DFT results

Q: What does r2SCAN+rVV10 give for CuScTe2 (space group P3m1, no. 156)?
A: The ratio of bulk to shear moduli (K/G) is 2.37, the longitudinal sound velocity is 4.07 km/s, the transverse elastic wave velocity v_t is 2.11 km/s, the average elastic wave velocity v_m is 2.36 km/s, the Debye characteristic temperature is 239 K and the theoretical minimum κ_L is 0.53 W/m·K.

Q: What does DFT (r2SCAN) give for Y2Rh2Zn (space group Immm, no. 71) (remark: metallic, and in good metals electrons carry most of the heat)?
A: The ratio of bulk to shear moduli (K/G) is 3.18, the longitudinal sound velocity is 4.61 km/s, the transverse elastic wave velocity v_t is 2.17 km/s, the average elastic wave velocity v_m is 2.44 km/s, the Debye characteristic temperature is 269 K and the theoretical minimum κ_L is 0.68 W/m·K.

Q: What does r2SCAN+rVV10 give for KSn2Cl5 (space group I4/mcm, no. 140)?
A: The ratio of bulk to shear moduli (K/G) is 1.63, the longitudinal sound velocity is 3.06 km/s, the transverse elastic wave velocity v_t is 1.78 km/s, the average elastic wave velocity v_m is 1.98 km/s, the Debye characteristic temperature is 196 K and the theoretical minimum κ_L is 0.41 W/m·K.

Task: estimate the DFT (r2SCAN) result for HfZrO4 (space group Cmmm).
Answer: ratio of bulk to shear moduli (K/G) 2.12, longitudinal sound velocity 7.02 km/s, transverse elastic wave velocity v_t 3.78 km/s, average elastic wave velocity v_m 4.21 km/s, Debye characteristic temperature 538 K and theoretical minimum κ_L 1.5 W/m·K

Task: estimate the DFT (r2SCAN) result for TlPd2Se3 (space group P-3m1).
Answer: ratio of bulk to shear moduli (K/G) 1.98, longitudinal sound velocity 2.60 km/s, transverse elastic wave velocity v_t 1.43 km/s, average elastic wave velocity v_m 1.59 km/s, Debye characteristic temperature 165 K and theoretical minimum κ_L 0.37 W/m·K

Q: What does r2SCAN+U give for MgFeInO4 (space group Imma, no. 74)?
A: The ratio of bulk to shear moduli (K/G) is 2.26, the longitudinal sound velocity is 7.10 km/s, the transverse elastic wave velocity v_t is 3.75 km/s, the average elastic wave velocity v_m is 4.19 km/s, the Debye characteristic temperature is 552 K and the theoretical minimum κ_L is 1.6 W/m·K.

Task: estimate the DFT (r2SCAN) result for YAgZnF6 (space group P-31c, no. 163).
Answer: ratio of bulk to shear moduli (K/G) 3.64, longitudinal sound velocity 3.78 km/s, transverse elastic wave velocity v_t 1.70 km/s, average elastic wave velocity v_m 1.91 km/s, Debye characteristic temperature 231 K and theoretical minimum κ_L 0.66 W/m·K

Task: estimate the DFT (r2SCAN) result for Nb3W2Mo3 (space group Immm, no. 71) (remark: metallic, and in good metals electrons carry most of the heat).
Answer: ratio of bulk to shear moduli (K/G) 2.29, longitudinal sound velocity 5.75 km/s, transverse elastic wave velocity v_t 3.02 km/s, average elastic wave velocity v_m 3.38 km/s, Debye characteristic temperature 396 K and theoretical minimum κ_L 1.0 W/m·K

Q: What does DFT (r2SCAN) give for Ta3Rh5 (space group Cmmm, no. 65) (remark: metallic, and in good metals electrons carry most of the heat)?
A: The ratio of bulk to shear moduli (K/G) is 2.70, the longitudinal sound velocity is 5.19 km/s, the transverse elastic wave velocity v_t is 2.59 km/s, the average elastic wave velocity v_m is 2.90 km/s, the Debye characteristic temperature is 349 K and the theoretical minimum κ_L is 0.94 W/m·K.

Task: estimate the DFT (r2SCAN) result for Y4Ga12Al (space group Im-3m, no. 229) (remark: metallic, and in good metals electrons carry most of the heat).
Answer: ratio of bulk to shear moduli (K/G) 3.06, longitudinal sound velocity 4.20 km/s, transverse elastic wave velocity v_t 2.00 km/s, average elastic wave velocity v_m 2.25 km/s, Debye characteristic temperature 251 K and theoretical minimum κ_L 0.64 W/m·K

Q: What does r2SCAN+rVV10 give for RbAg2AuS2 (space group C2/m)?
A: The ratio of bulk to shear moduli (K/G) is 1.92, the longitudinal sound velocity is 2.34 km/s, the transverse elastic wave velocity v_t is 1.29 km/s, the average elastic wave velocity v_m is 1.44 km/s, the Debye characteristic temperature is 144 K and the theoretical minimum κ_L is 0.31 W/m·K.

Q: What does r2SCAN+rVV10 give for Ca3SnTe4 (space group P4/mmm, no. 123)?
A: The ratio of bulk to shear moduli (K/G) is 1.60, the longitudinal sound velocity is 4.03 km/s, the transverse elastic wave velocity v_t is 2.35 km/s, the average elastic wave velocity v_m is 2.61 km/s, the Debye characteristic temperature is 244 K and the theoretical minimum κ_L is 0.48 W/m·K.